First-principles data

DFT-HSE06 gives monoclinic ordered Sr0.75Ca0.25Ag2 (space group Cm, No. 8) a density of states within about 0.4 eV of the Fermi level of 0.336 states/eV per atom and an energy of mixing from CaAg2 and SrAg2 in the Imma structure of 4.451 meV/atom. PET-OMat-S (machine-learned potential) gives In4GaAsSb4 (space group Imm2) (+2.4% biaxial strain in the (001) plane, other dimensions held) (remark: without LO-TO splitting) a highest zone-center phonon of 183 cm⁻¹. vdW-DF2 predicts that monoclinic ordered Ag2GeTe2.5S0.5 (space group Cm, No. 8) has a volume of 33.8 Å³ per atom. GFN1-xTB (tight binding) gives Al3P2As (space group C222) (at 1.5 GPa) a volume of 21.0 Å³ per atom. DFT-r2SCAN predicts that cubic Ba2 Lu1 O6 Sb1 (space group Fm-3m, No. 225) has a lattice constant a of 8.374 Å, a density of 7.550 g/cm³ and a mean distance to the nearest neighbour of 2.207 Å. GAM gives cubic Ag1 Au1 Sn1 (space group F-43m, No. 216) a density of states within about 0.2 eV of the Fermi level of 0.416 states/eV per atom, a mean Fermi velocity of 9.711 10⁵ m/s, a Drude plasma energy (mean over directions) of 6.471 eV and a resistivity times mean free path, ρλ (mean over directions) of 11.78 10⁻¹⁶ Ω m². rVV10 gives trigonal ordered ZrS0.25Te1.75 (space group P3m1, No. 156) a formation energy of -0.82 eV per atom. PET-OMat-S (machine-learned potential) predicts that trigonal As1 In6 P2 Sb3 (space group P3m1, No. 156) has a bulk modulus of 42 GPa. DFT-r2SCAN predicts that hexagonal Al3 In2 Pd1 Y3 (space group P-62m, No. 189) has a phonon-limited resistivity at 300 K of 30.2 μΩ cm. Stillinger-Weber (force field) predicts that Zn5Se4Te (space group I-4m2) (+1% biaxial strain in the (100) plane) has a lowest optical phonon at the zone centre (negative if imaginary) of 54.91 cm⁻¹. DFT-HSE06 predicts that orthorhombic Al1 Pt4 Ti1 (space group Cmmm, No. 65) (ε_biax = +2% in the (001) plane) has a calculated band gap of 0.00 eV. DFT-r2SCAN predicts that RbZnBiF6 (space group P312) (remark: doubtful: two programs disagree under PBEsol) has a lattice constant c of 5.894 Å.